Simulation summary

Crystal & Case & Theory & Remark & Result \\
\hline
amorphous SiO$_2$ surface bearing 4.1 OH per square nanometer & etch step (*O)3SiF + MeOH(g) → (*O)2SiF(OCH3) + *OH (MeOH breaking the Si-O back bond), at the Si that starts bonded to F at 1.58, O at 1.60, O at 1.61 and O at 1.63 Å, whose 1.63 Å bond breaks, 1.45 nm² cell & rev-vdW-DF2//r²SCAN+rVV10 & not checked against measurements; one patch of a glass that a learned potential made; one site of one small amorphous model; the reference surface relaxed to a lower form; the surface is metastable, as it has a lower form & energy change on adsorption of the intact reactant (negative if bound) -0.65 eV; ΔE (separated reactants → product) -1.13 eV \\
β-Si3N4(0001) with 6.0 NH2 and 6.0 NH per nm² & reaction N-Zr(NMe2)3* + NH3 → N-Zr(NH2)(NMe2)2* + HNMe2 (co-reactant's ligand exchange; following N-H* + Zr(NMe2)4 → N-Zr(NMe2)3* + HNMe2; the grafted Zr is bonded to one NH and one NH2 of the surface), 1.50 nm² cell & RPBE//r²SCAN+rVV10 & not checked against measurements & energy of adsorption before reaction, with negative values for bound states -0.32 eV; E$_{rxn}$ (separated products vs. separated reactants) -0.54 eV; ΔE$_{rxn}$ from the separated reactants to the separated products, at the most favourable site found -0.38 eV; reaction energy excluding product desorption (separated reactants to adsorbed products) -0.02 eV; energy required to desorb the gaseous product -0.52 eV \\
clean Si(001)-2x1 & reaction Si3H8(g) → Si3H7* + H* (dissociative adsorption) at neighbouring atoms of two dimers in one row (bare Si and bare Si), 2.36 nm² cell & r²SCAN+rVV10 & not checked against measurements & energy of adsorption before reaction, with negative values for bound states -0.78 eV; reaction energy at the most stable site found, from separated reactants to product -2.54 eV \\
defective α-AlF$_3$(01-12) surface with one AlF$_3$ added as an ad-unit & ligand transfer F* + AlCl(CH3)2 → CH3* + AlFCl(CH3), which hands CH3 to the added Al atom (originally bonded to 5 F; already with 2 CH3 in place of as many F), 1.92 nm² cell & RPBE//r²SCAN+rVV10 & not checked against measurements & energy of adsorption before the reaction step (negative if bound) -0.91 eV \\